First-principles data

tetragonal cadmium telluromolybdate (CdMoTeO6) in #113 by DFT-r2SCAN → density ρ 5.62 g/cm3, energy above the lowest-energy combination of other phases 0 meV/atom, cohesive energy per atom 4.53 eV per atom [experiment: density = 5.59 g/cm³ (tetragonal, directly measured density)]
La2TeBr2 in R-3m by r²SCAN+rVV10 → density ρ 5.49 g/cm3, energy above the lowest-energy combination of other phases 37 meV/atom, cohesive energy per atom 4.73 eV per atom, total DOS at the Fermi energy 0.45 per eV per atom
tetragonal ZnIn2SnP4 in #121 by DFT-r2SCAN → density ρ 4.62 g/cm3, energy above the lowest-energy combination of other phases 8 meV/atom, cohesive energy per atom 3.20 eV per atom
orthorhombic Fe3Ir5 in #65 by DFT-r2SCAN → density ρ 17.27 g/cm3, energy above the lowest-energy combination of other phases 40 meV/atom, cohesive energy per atom 6.30 eV per atom, total DOS at the Fermi energy 0.82 per eV per atom
BaBi3O6 in R-3 by r²SCAN+rVV10 → density ρ 8.56 g/cm3, energy above the lowest-energy combination of other phases 142 meV/atom, cohesive energy per atom 4.26 eV per atom, total DOS at the Fermi energy 0.15 per eV per atom
Sc5SbTe4 in R-3m by DFT-r2SCAN → density ρ 5.55 g/cm3, energy above the lowest-energy combination of other phases -2 meV/atom, cohesive energy per atom 4.49 eV per atom, total DOS at the Fermi energy 0.60 per eV per atom
rhombohedral bismuth arsenide (BiAs) in #160 by r²SCAN+rVV10 → density ρ 8.46 g/cm3, energy above the lowest-energy combination of other phases -46 meV/atom, cohesive energy per atom 2.85 eV per atom, total DOS at the Fermi energy 0.02 per eV per atom
cubic antiperovskite Sr3SbN by r²SCAN+rVV10 → density ρ 4.80 g/cm3, energy above the lowest-energy combination of other phases -104 meV/atom, cohesive energy per atom 3.84 eV per atom